Benchmark for 1T-PtSe2 (P-3m1)

### Lattice thermal conductivity at 300 K
| source | value | notes |
|---|---|---|
| experiment | 39.3 W/(m K) | thermal conductivity, in the basal plane, 119 nm thick flake, from Eg mode, optothermal Raman |
| experiment | 40.42 W/(m K) | thermal conductivity, in the basal plane, 59 nm thick flake, from Eg mode, optothermal Raman |
| experiment | 38.9 W/(m K) | thermal conductivity, in the basal plane, 42 nm thick flake, from Eg mode, optothermal Raman |
| r2SCAN+rVV10 | 37 W/(m K) | calculated |